Computed values

Formula, Symmetry, Case, Method, Result
RbPF6, Pnnm, -, DFT (PBE), magnetization M 0.00 μB per atom
hexagonal CaHfN2, No. 194, -, hybrid DFT (HSE06), calculated minimum direct band gap 2.25 eV; crystallographic density D_x 7.88 g/cc; E_hull (compound itself excluded from the hull) 30 meV atom⁻¹
orthorhombic Na5AuBi2, No. 25, -, r2SCAN+rVV10, G 7.6 GPa; elastic modulus 19.8 GPa
orthorhombic Ta4RhB4, No. 71, -, DFT (PBE), magnetization M 0.00 μB per atom
orthorhombic YFeGa4, No. 51, without spin polarization, DFT (r2SCAN), ΔE_f -0.36 eV/atom
MnAlOF5, Pc, -, r2SCAN+U, volume 10.5 Å^3/atom
trigonal CaMn2P2, No. 164, -, r2SCAN+rVV10, ΔE_f -0.98 eV/atom
monoclinic MnRh3Si2, No. 11, -, DFT (r2SCAN), calculated E_gap 0.00 eV
triclinic V2MoO8, No. 1, without spin polarization, r2SCAN+rVV10, ΔE_f -2.31 eV/atom
monoclinic K3TiCl6, No. 14, -, r2SCAN+U+rVV10, volume 26.6 Å^3/atom
rhombohedral Pb3Ta4O13, No. 160, -, DFT (PBE), crystallographic density D_x 8.48 g/cc; E_hull (compound itself excluded from the hull) -19 meV atom⁻¹; cohesive energy per atom 6.51 eV/atom
orthorhombic CaV2O5, No. 63, -, DFT (r2SCAN), largest site-resolved magnetic moment 0.70 μ_B; saturation magnetization 0.00 T; energy of the lowest non-ferromagnetic order relative to the ferromagnetic state -8.5 meV per magnetic atom